Calculated properties

Task: estimate the HSE06 on r2SCAN geometries result for C-substituted AlSb (F-43m, Sb-site dopant fraction 6.25%, dopant concentration 1.1×10²¹ cm⁻³) (periodic doping, neutral charge state, lattice vectors held at pristine r2SCAN+rVV10 values, SOC off) (remark: not checked against measurements).
Answer: ratio of free-hole concentration to dopant concentration 1 and calculated bandgap of the undoped material 1.738 eV